Compound, Space group, Theory, Remark, Result
Cs2ZrSe3, Cmcm, r2SCAN+rVV10, -, rate of change of the band gap with pressure -84.9 meV/GPa; theoretical V(dE_g/dV) 1.91 eV; theoretical hydrostatic deformation potential of the lowest direct gap (dE/d ln V) 1.91 eV; incompressibility K 22.5 GPa
Mo2RhPt6, C2/m, r2SCAN meta-GGA, -, volume per atom 15.0 Å³ per atom
CrNi8, I4/mmm, r2SCAN meta-GGA, "metallic, and in good metals electrons carry most of the heat", Pugh's ratio B/G 1.88; longitudinal wave velocity 6.14 km/s; transverse sound velocity 3.42 km/s; Debye-averaged speed of sound 3.81 km/s; Debye temperature (Θ_D) 514 K; theoretical minimum κ_L 1.5 W/(m·K)
Bi3Sb, R3m, r2SCAN+rVV10, -, number of electrons in occupied 5p states per Sb atom 3.3; normalized first moment of the occupied Sb 5p projected density of states about E_F -2.78 eV